Simulation summary

Formula, Symmetry, Method, Shear modulus [GPa], Young's modulus [GPa], Poisson ratio, Density [g/cm³], Hydrostatic bulk modulus [GPa], Universal anisotropy index, experiment
TiGeSi, Cmcm, DFT-r2SCAN, 94.7, 227, 0.20, 5.43, 120, 0.32, -
β-Zn3(PO4)2, P21/c, DFT-r2SCAN, 33.6, 89.5, 0.33, 4.23, 84.4, 0.94, Zn3(PO4)2 (monoclinic): density 4 g/cm³ (288 K)
Rh4 Sc1 Zn8, "I4/mmm, no. 139", DFT-r2SCAN, 57.9, 151, 0.31, 8.31, 130, 1.4, -
As1 La6 Sb2 Te3, "C2/m, no. 12", r2SCAN+rVV10, 33.0, 83.7, 0.27, 6.36, 60.5, 2.1, -
Ni8 Rh1 Te8, "Fm-3m, no. 225", DFT-r2SCAN, 35.0, 93.0, 0.33, 7.58, 89.7, 0.01, -
ZrTi4N6, Cmcm, DFT-r2SCAN, 168, 416, 0.24, 5.48, 260, 0.19, -
Fe6 Ga6 Zr1, "Immm, no. 71", DFT-r2SCAN, 77.8, 196, 0.26, 7.75, 137, 0.36, -
C5 N1 Zr6, "C2/m, no. 12", DFT-r2SCAN, 183, 436, 0.19, 6.66, 237, 0.00, -
Al8 Mn4 Tb1, "I4/mmm, no. 139", DFT-r2SCAN, 82.8, 193, 0.17, 4.90, 96.0, 0.11, -
Fe1 Pt8 Rh2, "C2/m, no. 12", DFT-r2SCAN, 95.7, 255, 0.33, 18.6, 254, 0.46, -
Al2 In1 Ir3, "P4/mmm, no. 123", DFT-r2SCAN, 104, 270, 0.30, 14.2, 226, 0.18, -
NiMn3Cr2(PO4)6, P1, r2SCAN+U, 51.7, 139, 0.35, 3.59, 149, 0.45, -